Computed values

Y2ZnGa3 (Fmmm) / r2SCAN meta-GGA / free-carrier plasma frequency: 4.13 eV / rms band velocity at the Fermi level: 5.21 ×10⁵ m/s / ρλ: 15.9 ×10⁻¹⁶ Ω m² / minimum plasma frequency: 3.82 eV / max. plasma freq.: 4.39 eV / ρλ product along the best axis: 13.5 ×10⁻¹⁶ Ω m²
Sc3NiCu2 (Cmmm) / r2SCAN meta-GGA / unsigned quadrupole coupling constant (QCC) of Cu: 0.959 MHz / highest NQR transition frequency for Cu: 0.514 MHz
Sr3V2S8 (R-3m) / r2SCAN meta-GGA / bulk modulus: 45 GPa
Cs2PSe5 (P-1) / r2SCAN+rVV10 / bulk modulus: 14 GPa
Ca4As2Te (Fd-3m) / r2SCAN+rVV10 / C11: 42.2 GPa / C12: 33.1 GPa / C44: 14.0 GPa
C7H14N4OS (P-1) / r2SCAN+rVV10 shifted to the HSE06 gap / static index of refraction (electronic only): 1.81 / high-frequency dielectric constant: 3.28 / RI at 589 nm: 1.90 / long-wavelength birefringence: 0.570 / birefringence value (Δn) at λ = 589 nm: 0.731 / energy at which direct absorption first reaches 1 per micrometre: 3.68 eV
Hf2NiSi (P2_1/m) / r2SCAN meta-GGA / ρλ figure of merit along the worst transport axis: 22.9 ×10⁻¹⁶ Ω m²
SrMn2C2 (I4/mmm) / r2SCAN meta-GGA / Mn–C nearest-neighbor distance: 1.99 Å / Sr–C nearest-neighbor distance: 3.05 Å
YTa2Fe2 (I4/mmm) / r2SCAN meta-GGA / shortest Fe–Fe distance: 2.25 Å / Ta–Fe nearest-neighbor distance: 2.52 Å / Y–Fe nearest-neighbor distance: 3.19 Å
Ca2Cu3InGa4 (P-4m2) / r2SCAN meta-GGA / ρλ figure of merit along the worst transport axis: 17.1 ×10⁻¹⁶ Ω m²
BaIn7 (P4/mmm) / r2SCAN meta-GGA / ρλ figure of merit along the worst transport axis: 62.7 ×10⁻¹⁶ Ω m²
AuZn2 (I4/mmm) / r2SCAN meta-GGA / lightness in the CIE L*a*b* color space: 86 / CIELAB a*: 11 / CIELAB b* (+ yellow, − blue): 4 / CIELAB chroma: 12